Calculated properties

Q: What does r2SCAN+rVV10 give for ordered Sb2Te0.5Se2.5 [C2/m]?
A: The formation energy from the elements is -0.23 eV atom⁻¹.

Q: What does DFT-r2SCAN give for GaO [Aea2]?
A: The formation energy from the elements is -1.76 eV atom⁻¹.

Task: estimate the revTPSS result for Na2Ta7Nb2C9 [I4/mmm].
Answer: formation energy from the elements -0.56 eV atom⁻¹

Task: estimate the r2SCAN+rVV10 result for SrAgSF [P4/nmm].
Answer: formation energy from the elements -2.30 eV atom⁻¹

Q: What does DFT-r2SCAN give for Li5W3O11(OH) [P-1]?
A: The formation energy from the elements is -2.28 eV atom⁻¹.

Task: estimate the DFT-PBEsol result for Sc2AlC [P63/mmc].
Answer: formation energy from the elements -0.46 eV atom⁻¹

Q: What does r2SCANh give for Zn16ReP7N24 [P1]?
A: The formation energy from the elements is -0.43 eV atom⁻¹.

Task: estimate the DFT-r2SCAN result for olivine-type Mg2GeS4.
Answer: formation energy from the elements -1.17 eV atom⁻¹